Calculated properties

1. scandium trialuminide [Pm-3m, cubic], free-standing (111) slab, 0.47 nm thick,, at 300 K, for charge transport in the [10-1] direction in a slab of 2 atomic planes: r2SCAN (remark: not checked against measurements) ratio to the bulk's conductivity (at the same constant relaxation time) 0.671
2. iridium monosilicide [Pnma, orthorhombic], free-standing (100) slab, 0.83 nm thick,, atomic layers: 9, termination: Si on Ir (both faces), unrelaxed first interlayer spacing: 1.00 Å, temperature: 300 K, current direction: [010]: RPBE on rescaled r²SCAN geometries (remark: not checked against measurements) ratio to the bulk's conductivity (at the same constant relaxation time) 0.516